interstitial O at the coincidence interface of B20 CoSi(001) with Ti(0001), one solute atom per 1.15 nm², matched at 6:15 surface cells, rotated by 0°, Ti strained by 3.4% and -0.5% / RPBE (remark: not checked against measurements; an idealized interface, with no sites tried inside the Ti; the partner has distorted; the interface was relaxed in a higher electronic state) / segregation energy from an interstitial site in bulk CoSi (negative if bound) (most stable site): -5.70 eV
interstitial N at the coincidence interface of B20 CoSi(001) with Ta-terminated WC-type TaN(0001), 1 solute per 1.54 nm², 8:21 surface unit cell match, twist angle 0°, TaN strain -0.5% and -1.5% / RPBE (remark: not checked against measurements; an idealized interface, with no sites tried inside the TaN; the interface was relaxed in a higher electronic state) / segregation energy from an interstitial site in bulk CoSi (negative if bound) (most stable site): -3.59 eV
interstitial C at the coincidence interface of B20 CoSi(001) with Ru(0001), areal solute density 1/0.96 nm⁻², commensurate 5:15 surface cells, θ = 11.6°, ε(Ru) = 2.5%, -1.4% / r2SCAN meta-GGA (remark: not checked against measurements; an idealized interface, with no sites tried inside the Ru; the host has moments that may be an artifact; the interface was relaxed in a higher electronic state) / segregation energy from an interstitial site in bulk CoSi (negative if bound) (most stable site): -3.33 eV